Task: estimate the r²SCAN+rVV10 result for the etch step (*Ge)2(*GeCl)GeCl + F(g) → (*Ge)2GeClF + *GeCl• (F• breaking the Ge-Ge dimer bond) on Ge(100)-(2×1) passivated with one Cl per dimer atom (two per dimer) (1.28 nm² cell) (remark: its electronic state is in doubt; the saddle covers only a later part of the step).
Answer: interatomic Ge-F distance in the activated complex (bond made by the reaction) 1.78 Å, Ge-Ge interatomic distance at the saddle point, a bond the reaction breaks 2.76 Å and ν_imag of the transition state (lower bound) 69 cm^-1

Task: estimate the r²SCAN+rVV10 result for the etch step (*Ge)2(*SiH)Ge• + CH2F2(g) → (*Ge)2(*SiH)GeF + CH2F(g) (the dangling bond taking F from CH2F2) on Si0.5Ge0.5(100)-(2×1), with one H on each dimer atom (1.22 nm² cell) (remark: one random arrangement of the alloy).
Answer: Ge-F distance at the transition state (a bond that the reaction forms) 2.05 Å, fluorine–carbon separation in the transition state for the bond that breaks 1.78 Å and transition-state imaginary frequency ν‡ (lower limit) 635 cm^-1